Crystal	Symmetry	Case	Theory	Remark	Formation energy [eV/atom]
L10 PtHg	-	-	MACE-MPA-0 (machine-learned potential)	-	0.05
monoclinic gallium tantalum oxide (GaTaO₄)	C2/m, monoclinic	-	HSE06	-	-2.52
Ni5Al	Pmmn	-	LDA	doubtful: it includes the strain energy of another functional's geometry	-0.30
tetragonal Al-Pt-Ni-Cu compound AlPtNi₁₂Cu₂	I4/mmm, tetragonal	-	GGA-PBEsol	-	-0.11
orthorhombic calcium tin oxide (CaSn₂O₃)	Pnma, orthorhombic	two-dimensional (2D) nanosheet, 1 layer	r2SCAN+D3(BJ)	-	-1.96
cubic Ta₃NbFe₄Co₄Ga₄	P4̄3m, cubic	-	GGA-PBEsol	-	-0.36
monoclinic TlCl₂Br	Cm, monoclinic	two-dimensional (2D) nanosheet, 1 layer	vdW-DF-cx	doubtful: it includes the strain energy of another functional's geometry	-0.74
rhombohedral La-Pt-Pd compound La₂PtPd	R3̄m, rhombohedral	-	HSE06	doubtful: it includes the strain energy of another functional's geometry	-1.06
orthorhombic potassium lithium tin telluride (K₂Li₂SnTe₄)	Fmm2, orthorhombic	-	vdW-DF-cx	doubtful: it includes the strain energy of another functional's geometry	-0.80
tetragonal Sc-Ni-Al compound Sc₂NiAl	P4/mmm, tetragonal	-	GGA-PBEsol	-	-0.49
tetragonal Hf-Zr-Cu compound HfZr₂Cu	P4/mmm, tetragonal	-	HSE06	doubtful: it includes the strain energy of another functional's geometry	-0.06
orthorhombic Ca-Pt-Ag compound Ca₆Pt₅Ag	Cmmm, orthorhombic	-	HSE06	doubtful: it includes the strain energy of another functional's geometry	-0.81
monoclinic Ca₂Rh₂SnSiN₂	P2₁/m, monoclinic	-	r2SCAN+D3(BJ)	-	-0.87
cubic Sc-Co-Al compound ScCo₂Al	Pm3̄m, cubic	-	MACE-MPA-0 (machine-learned potential)	-	-0.46
orthorhombic beryllium cadmium selenide (BeCdSe₂)	Pmc2₁, orthorhombic	-	r²SCAN	-	-0.80
tetragonal ordered Ta₁.₅Nb₀.₅Mo	P4/mmm, tetragonal	-	HSE06	doubtful: it includes the strain energy of another functional's geometry	-0.14